Calculations on CaLa3Cu2 (Pmc21, No. 26) with r2SCAN meta-GGA yield an EFG tensor eigenvalue Vzz for Ca of -0.32 ×10²¹ V/m², a quadrupole asymmetry parameter for calcium of 0.80, a modulus of the calcium nuclear quadrupole coupling e²Qq/h of 0.320 MHz and a highest nuclear quadrupole resonance frequency of calcium of 0.064 MHz.
Calculations on NaNdGa4Se8 (Fddd) with r2SCAN+rVV10 yield a heat of formation of -1.1 eV per atom.
With r2SCAN meta-GGA, we obtain for FeAl6Si2 (P-62m, No. 189) an average Bader volume per Fe atom of 29.0 Å^3, an average Bader volume per Al atom of 8.6 Å^3 and an average Bader volume per Si atom of 28.0 Å^3.
Calculations on C13H18ClNO2 (P-1, No. 2) with r2SCAN+rVV10 yield an EFG tensor eigenvalue Vzz for N of 2.95 ×10²¹ V/m², a quadrupole asymmetry parameter for nitrogen of 0.56, a modulus of the nitrogen nuclear quadrupole coupling e²Qq/h of 1.46 MHz, a highest nuclear quadrupole resonance frequency of nitrogen of 1.30 MHz, an EFG tensor eigenvalue Vzz for Cl of 34.6 ×10²¹ V/m² and a quadrupole asymmetry parameter for chlorine of 0.13.
Calculations on Y2CoRh (P4/mmm, No. 123) with r2SCAN meta-GGA yield a density of states at the Fermi level of 0.36 per eV per atom.
Calculations on CsNiRhF6 (P312, No. 149) with r2SCAN+U yield an E_above_hull of 42 meV atom⁻¹ and a density of 4.21 g/cm³.
With r2SCAN meta-GGA, we obtain for RbSi (I41/acd, No. 142) a minimum Si–Si interatomic distance of 2.41 Å and a shortest Rb–Si distance of 3.61 Å.
Calculations on PtCu2Sn8 (C2/m, No. 12) with r2SCAN meta-GGA yield a resistivity × MFP, worst axis of 25.4 ×10⁻¹⁶ Ω m².
With r2SCAN meta-GGA, we obtain for LiFeN (Pnma, No. 62) an average net Bader charge per Li atom of 0.87 e, an average net Bader charge per Fe atom of 0.82 e and an average net Bader charge per N atom of -1.69 e.
Calculations on SrMg4Ag (Pmma, No. 51) with r2SCAN meta-GGA yield a real dielectric function ε1(633 nm) of -16 and an imaginary part of the dielectric function at 633 nm of 18.
With r2SCAN+U, we obtain for Li2Co3O6 (Cc) an E_above_hull of 46 meV atom⁻¹ and a density of 4.89 g/cm³.
Calculations on BaCaMnTe3 (Cmcm, No. 63) with r2SCAN+rVV10 yield a theoretical energy gap of 1.6 eV.
Calculations on Na7Co2O6 (Cc, No. 9) with r2SCAN+U shifted to the HSE06 gap yield a refractive index na at 589 nm of 1.73, a nb(589 nm) of 1.80 and a RI (λ = 589 nm, ⊥ ab plane) of 1.86.
Calculations on NbSb2 (I4/mcm, No. 140) with r2SCAN meta-GGA yield a minimum Sb–Sb interatomic distance of 2.88 Å and a shortest Nb–Sb distance of 2.95 Å.
Calculations on LaMgAg2Al2 (P-3m1, No. 164) with r2SCAN meta-GGA yield a volume-normalized absorption cross section of a small nanosphere in water (400–700 nm) of 18 μm²/μm³ and a volume-normalized absorption cross section of a small nanosphere in water (700–1350 nm) of 6.8 μm²/μm³.
With r2SCAN meta-GGA, we obtain for MgPtZn2 (Pmmn) a density of states at the Fermi energy including spin-orbit interaction of 0.28 per eV per atom and a cohesive energy Ec including the spin-orbit interaction of 2.96 eV per atom.